Simulation summary

Formula; Space group; Method; Remark; Result
Co6PtGe4; P3m1; SevenNet-0 (machine-learned potential); without LO-TO splitting; maximum zone-center phonon frequency (no LO-TO splitting) 276 cm-1
CoAlGe; I-4m2; MACE-MPA-0 (machine-learned potential); -; energy per atom referenced to the P4/nmm atomic arrangement -48.47 meV/atom